First-principles data

- Zr2RhGe (space group P21/m): r²SCAN computed E_gap 0.00 eV
- HfMoSn (space group I4mm): DFT-LDA computed E_gap 0.00 eV
- cesium hexafluoroiodate(V) (space group R-3), biaxially strained by +2% in the (10-10) plane, cell otherwise fixed: r²SCAN computed E_gap 4.42 eV
- KF2 (space group R-3m): r²SCAN computed E_gap 1.88 eV